Hf3 Si4 Ta4 Ti1 [Amm2] by rVV10 => density of states within about 0.4 eV of the Fermi level 0.508 states/eV per atom
Cd2LaNi [Cmcm] by HSE06 => density of states within about 0.2 eV of the Fermi level 0.356 states/eV per atom